First-principles data

Task: estimate the DFT (LDA) result for antipolar orthorhombic Pbca ZrO₂ with a barium cation fraction of 3.12% and a compensating oxygen-vacancy concentration of 1.56% of O sites (lattice-matched to the polar phase's (001) plane under -3% biaxial strain, own minimum-energy orientation, cation disorder from a single Zr₃₁BaO₆₃ SQS) (remark: not checked against measurements).
Answer: energy relative to the polar Pca21 film -83.7 meV per formula unit

Q: What does scalar-relativistic Hartree-Fock give for an isolated pair of neutral Ar and La atoms (lowest electronic state found, relative to the separate atoms) (remark: not checked against measurements)?
A: The interaction energy (0.6 Å apart) is 1001.6 eV, the interaction energy (0.7 Å apart) is 609.7 eV, the interaction energy (0.8 Å apart) is 397.8 eV, the interaction energy (0.9 Å apart) is 271.5 eV, the interaction energy (1 Å apart) is 189.3 eV and the interaction energy (1.1 Å apart) is 131.3 eV.

Q: What does r²SCAN+rVV10 give for wurtzite Al₀.₈₃Sc₀.₁₇N with 2.08% In on the cation sublattice (unstressed, disorder represented by a single Al₃₉Sc₈InN₄₈ quasirandom cell)?
A: The mean Born effective charge of N (perpendicular to c) is -2.65 e and the mean Born effective charge of N (along c) is -2.80 e.

Task: estimate the PBE0-D3(BJ)/SMD//B3LYP-D4 result for Si–O bond cleavage in the silicon cluster model SiH(SiH₃)₂-OH by HF in aqueous solution (associative attack at 1 molar etchant, with 3 more water molecules included explicitly) (remark: this method missed its lab check; in ωB97M-V/SMD it lies below a neighboring minimum, so is no barrier from that side).
Answer: Gibbs energy of the first transition state relative to the separated reactants (Si-F forms and 2 H transfers, 25 °C) 58.1 kJ/mol and Gibbs energy of the second transition state relative to the separated reactants (Si-O breaks and 2 H transfers, 25 °C) 58.7 kJ/mol

Task: estimate the r²SCAN ΔSCF on r²SCAN+rVV10 geometries result for a Ti atom (bonded to 4 Br, and to Ni of the surface) of intact adsorbed TiBr4 on pristine NiAl (110) facet (surface coverage 1.08 nm⁻²) (remark: its lab check passed, but had no case like this; its calibration, in a metal, may not carry over; less sure for a transition metal in a compound).
Answer: core-level Ti 2p3/2 binding energy (from the Fermi level, calibrated to one measured line) 455.02 eV

Q: What does ωB97M-V//ωB97X-D3(BJ) give for the gas-phase ion-pair formation e⁻ + PtCp(OH) → Pt(OH)⁻ + Cp⁺ + e⁻ (remark: not checked against measurements)?
A: The thermochemical threshold energy at 0 K is 9.90 eV.

Task: estimate the HSE06 on r²SCAN geometries result for an O atom (bonded to 2 Ga and 1 Zn; 2.37 Å from the defect) at interstitial H (charge -1; as a hydroxyl; nearest metals In at 2.6 Å, Zn at 2.6 Å, Ga at 3.0 Å, Ga at 3.0 Å and Ga at 3.1 Å) in amorphous InGaZnO4 of low density (5.24 g/cm³) (remark: such values missed their lab check; a learned potential made the glass; metals trap two of the electrons, and in HSE06 such forms are almost never as stable as charge +1).
Answer: quadrupole coupling C_Q of ¹⁷O -3.37 MHz

Task: estimate the HISS result for a substitutional mercury impurity at the silicon site in quartz (silicon dioxide) (P3₂21) (total spin moment of 1 μB in the -1 charge state and 0 μB in the -2 charge state, with a metastable structure in the -1 charge state) (remark: such values missed their lab check).
Answer: vertical emission energy if radiative (electron capture at charge -1) 3.54 eV, vertical photoionization energy (electron release from charge -2) 5.85 eV, vertical emission energy if radiative (hole capture at charge -2) 3.12 eV and vertical photoionization energy (hole release from charge -1) 5.44 eV

Q: What does ωB97M-V/SMD//B3LYP-D4 give for the aqueous process that converts HCl + Al(OH)₂(OAlF₂(H₂O))(H₂O) to AlF₂Cl(H₂O) + Al(OH)₃(H₂O) (purely implicit solvation in pure water, undissociated molecules at 1 M) (remark: checked against only a few measurements)?
A: The Gibbs energy of reaction at 25 °C is 5.5 kJ/mol and the electronic energy of reaction is 16.8 kJ/mol.

Q: What does scalar-relativistic r²SCAN give for the silicon–tin neutral-atom pair in isolation (lowest-energy state found, separate α and β spatial orbitals) (remark: the basis may hold a barely bound electron too tightly)?
A: The net number of unpaired spins (0.45 Å apart) is 2.

Task: estimate the transition-state theory on r²SCAN+rVV10 result for the reaction [C2H5O]* + MoCl5 → Cl* + [C2H5O]MoCl4 at a full inhibitor layer of ethanol (bound by EtOH → C2H5O* + ½ H2; 6.7 per nm²) on clean W(110) surface (1.48 nm² supercell, gas pressure 10 Pa) (remark: not checked against measurements; a lower path may exist; each molecule is taken to wait as the bound ion; from a constrained structure, not a true saddle; the adsorbed precursor is ionized, so this holds only at about one per cell; with estimated vibrations).
Answer: Arrhenius activation energy of the reaction from the adsorbed state (400 °C) 1.24 eV, log10 of the prefactor of the reaction from the adsorbed state in s⁻¹ (400 °C) 11.4 and log10 of the rate constant of the reaction from the adsorbed state in s⁻¹ (400 °C) 2.1

Task: estimate the DFT-r2SCAN result for a Si dangling bond (backed by two Si and one Ge, a model of the Pb1 centre) near the interface of SiO₂ on fully strained Si₀.₇₅Ge₀.₂₅(001) (a_∥ = a_Si) (1.0 Å into the Si0.75Ge0.25 from interface 1, total charge 0, reaction: Si-H + HF → Si-F + H2) (remark: one path at one site in one model; the reactants have a lower arrangement; not checked against measurements).
Answer: energy of the initial state relative to the neutral passivated site alone and HF in the gas -0.11 eV

Task: estimate the r²SCAN ΔSCF on r²SCAN+rVV10 geometries result for a Ru atom (bonded to H and 10 C) of intact adsorbed RuCp2 on Ir(111)-(2×2) with 0.25 ML of O in fcc sites (surface coverage 0.98 nm⁻²) (remark: its lab check passed, but had no case like this; partly dissociated, with a bond stretched by over 18%; its calibration, in a metal, may not carry over; less sure for a transition metal in a compound).
Answer: core-level Ru 3d5/2 binding energy (from the Fermi level, calibrated to one measured line) 280.80 eV

Q: What does DFT-r2SCAN give for Sn substituting for Al at the Σ5 (310)[001] symmetric tilt grain boundary in RuAl with the CsCl structure (solute on the roomiest Al site, 0.84 nm² of boundary per solute atom) (remark: not checked against measurements)?
A: The segregation energy from a substitutional site in bulk RuAl (negative if bound) is 0.05 eV.

Q: What does PW6B95-D3(BJ)//ωB97X-D3(BJ) give for the reactant complex of the gas-phase ligand exchange Cu(acac)2 + SiH2Cl2 → Cu(acac)Cl + SiH2ClOC(CH3)(CHC(CH3)(O)) (doublet; acac: acetylacetonate) (remark: not checked against measurements)?
A: The enthalpy at 298 K relative to the separated reactants is -25.4 kJ/mol.

Task: estimate the harmonic transition-state theory on rev-vdW-DF2 result for the reaction SiI* + H* → HI* + Si* on Si-terminated NiSi₂(111) (remark: this method missed its lab check on barriers).
Answer: log10 of the forward rate constant in s⁻¹ (200 °C, per site at unit coverages) 2.9, log10 of the forward rate constant in s⁻¹ (300 °C, per site at unit coverages) 4.6, log10 of the forward rate constant in s⁻¹ (400 °C, per site at unit coverages) 5.8 and log10 of the backward rate constant in s⁻¹ (300 °C, per site at unit coverages) 12.3

Task: estimate the r²SCAN+rVV10 result for one NH3 molecule in a-C:H with 36 at.% H (modeled as C₉₆H₅₄) (static, min.-energy site, 1 cell, d(center–nearest atom) = 2.6 Å in pristine glass, min. contact d(H···H) = 2.43 Å) (remark: the glass is a bond-switching model; for the intact gas, which may also react with the glass).
Answer: harmonic wavenumber of the guest with the glass held still (7th highest mode) 270 cm-1, harmonic wavenumber of the guest with the glass held still (8th highest mode) 220 cm-1, harmonic wavenumber of the guest with the glass held still (9th highest mode) 190 cm-1, harmonic wavenumber of the guest with the glass held still (10th highest mode) 90 cm-1 and harmonic wavenumber of the guest with the glass held still (11th highest mode) 70 cm-1

Q: What does r²SCAN+rVV10 give for a C atom (bonded to H and 2 C, and to Si of the surface; one of 2 alike) of intact adsorbed pyridine on bare β-Si3N4(0001) (coverage 0.67 per nm²) (remark: the surface is metastable, as it has a lower form)?
A: The bond length C-H is 1.09 Å, the shortest bond length C-C is 1.51 Å, the longest bond length C-C is 1.57 Å, the bond length C-Si (to the surface) is 1.86 Å and the height above the adsorbate-free surface's top heavy atom is 1.1 Å.

Task: estimate the optB88-vdW//rev-vdW-DF2 result for Co(CH₂CCH₂)(CO)₃(ads) → Co(CH₂CCH₂)(CO)₂(ads) + CO(ads) on Co(0001) (remark: this method puts whole depositions too far uphill).
Answer: reaction energy (each species adsorbed separately) -0.14 eV

Task: estimate the DFT-PBEsol result for wurtzite Al₀.₇₅Sc₀.₂₅N with germanium substituted on 12.5% of cation sites and a compensating cation-vacancy concentration of 4.17% of cation sites (σ = 0, monodomain, single SQS configuration, Al₂₈Sc₁₂Ge₆N₄₈) (remark: not checked against measurements).
Answer: elastic constant C11 286 GPa, elastic constant C12 131 GPa, elastic constant C13 105 GPa, elastic constant C33 215 GPa and elastic constant C44 88 GPa

Task: estimate the DFT-HSE06 result for an O atom (bonded to 4 Y at 2.26 to 2.38 Å; 5.4 Å into the amorphous Y2O3 from the interface) in a stack of a-Y₂O₃ on a-SiO₂ (remark: one small model of the interface).
Answer: intrinsic-atomic-orbital (IAO) charge of O (ground state) -0.84 e

Q: What does rev-vdW-DF2 give for solid Cu(C7H11N2)2 (C7H11N2 has SMILES CC([NH-])=CC1=NCCC1) (molecular crystal, space group P-1, Z = 2 in the primitive cell)?
A: The mean Cu-N bond length is 1.966 Å, the shortest intermolecular C-H contact is 2.61 Å, the shortest intermolecular N-H contact is 2.62 Å, the shortest intermolecular H-H contact is 2.18 Å and the shortest intermolecular Cu-C contact is 3.69 Å.

Task: estimate the harmonic transition-state theory on rev-vdW-DF2 result for the surface reaction CH₃OH* → CH₂OH* + H* on the Al-terminated γ-TiAl(110) surface (remark: this method missed its lab check on barriers).
Answer: log10 of the forward rate constant in s⁻¹ (200 °C) -3.5, log10 of the forward rate constant in s⁻¹ (300 °C) -0.9, log10 of the forward rate constant in s⁻¹ (400 °C) 1.0, log10 of the backward rate constant in s⁻¹ (300 °C, per site at unit coverages) -0.5 and log10 of the reaction probability per collision from the gas (300 °C) -11.0

Task: estimate the scalar-relativistic ωB97M-V result for the hydrogen–rubidium neutral-atom pair in isolation (lowest electronic state found, head-on collision, vs. center-of-mass energy) (remark: not checked against measurements).
Answer: distance of closest approach (at 1000 eV) 0.175 Å and distance of closest approach (at 3000 eV) 0.0918 Å

Q: What does CCSD(T) with measured sublimation enthalpies give for the reaction MoCl4(g) + CH3OH(g) → Mo(s) + CO(g) + 4 HCl(g)?
A: The reaction enthalpy at 298 K is 0.31 eV.

Task: estimate the DFT-r2SCAN result for F_O in amorphous In-Ga-Zn-O (In:Ga:Zn = 1:4:1) (charge -1, as a fluoride ion, with two electrons trapped near it, with F bonded to Ga at 1.89 Å, In at 2.34 Å) (remark: a learned potential made the glass).
Answer: highest harmonic wavenumber of the defect's atoms, with the host held 416 cm-1 and Bader charge of that F -0.80 e

Q: What does r²SCAN+rVV10 give for the ligand transfer F* + Sn(acac)2 → acac* + SnF(acac), which hands acac to a top Al atom (originally bonded to 4 F and 2 O) on amorphous-phase AlOF (A = 1.39 nm² per surface cell) (remark: this method missed its lab check on barriers; a lower path may exist; crowded by its periodic images; one site of one small amorphous model; the saddle covers only part of the step; the saddle may be that of another motion; the starting site has a lower form)?
A: The activation barrier (from the adsorbed state) is 2.12 eV, the transition-state energy (relative to the separated reactants) is 0.21 eV and the reverse barrier (from an intermediate) is 0.40 eV.

Task: estimate the scalar-relativistic PBE0 result for the neon–rhodium neutral-atom pair in isolation (lowest electronic state found, head-on collision, vs. center-of-mass energy) (remark: not checked against measurements).
Answer: distance of closest approach (at 1000 eV) 0.4814 Å and distance of closest approach (at 3000 eV) 0.3153 Å

Q: What does ωB97X-D3(BJ) give for the vapor-phase conversion of Ni(CO)₃ into Ni(C₂H₅)I(CO)₃ via CH₃CH₂I oxidative addition (remark: the path may end in a higher isomer of the product)?
A: The C-I distance (broken bond, in the product) is 4.54 Å, the C-I Mayer bond order (broken bond, in the product) is 0.09, the Ni-C distance (new bond in the product) is 1.98 Å, the Ni-C Mayer bond order (new bond in the product) is 0.89, the Ni-I distance (new bond in the product) is 2.55 Å and the Ni-I Mayer bond order (new bond in the product) is 0.83.

Task: estimate the ωB97M-V//ωB97X-D3(BJ) result for the dissociation of IrO₂I⁻ into IrO₂ and I⁻ in the gas phase (remark: not checked against measurements).
Answer: dissociation energy at 0 K 2.11 eV

Q: What does DFT-HSE06 give for an O vacancy in a stack of amorphous SiO2 between Ru(0001) electrodes with 1.1 more O per nm² (3.8 Å from the electrode's outer plane at interface 2, in the amorphous SiO2, at a site bonded to 2 Si, 10.5×10¹³ per cm²) (remark: one site in one model; run without spin; only its sign was checked against measurements)?
A: The shift of the electron barrier (positive if the effective work function rises) is 0.19 eV.

Task: estimate the ωB97X-D3(BJ) result for the transition state of the gas-phase abstraction MoH2Cp2 + OH → MoHCp2 + H2O (doublet path).
Answer: Mo-H distance (breaking bond) 1.68 Å, Mo-H Mayer bond order (breaking bond) 0.82, O-H distance (forming bond) 2.20 Å and O-H Mayer bond order (forming bond) 0.05